Calculated properties

With a mean-field microkinetic model on rev-vdW-DF2 (worse than guessing on published processes), we obtain for thermal ALD of Ir on Ir(111) from Ir(MeCp)(chd), then O2, then CH3OH (doses: 10 Pa for 2 s then 100 Pa for 10 s then 100 Pa for 10 s, with 5 s purges, chd: 1,3-cyclohexadiene) (remark: this model missed its lab check; the model has no sink for the precursor's carbon, so any that stays limits growth; rests on which adsorbates are assumed to crowd each other; the precursor may go on decomposing, so the real window may end far lower; the film may be impure) a low-temperature edge of the ALD window for temperatures scanned from 50 to 400 °C of 225 °C.
Calculations on thermal ALD of Ru on Ru(0001) from Ru(hfac)2(CO)2, then NH3 (doses: 10 Pa for 2 s then 100 Pa for 10 s, with 5 s purges, hfac: hexafluoroacetylacetonate) with a mean-field microkinetic model on optB88-vdW//rev-vdW-DF2 (worse than guessing on published processes) (remark: this model missed its lab check; the model has no sink for the precursor's carbon, so any that stays limits growth) yield a low-temperature edge of the ALD window for temperatures scanned from 50 to 400 °C of 375 °C.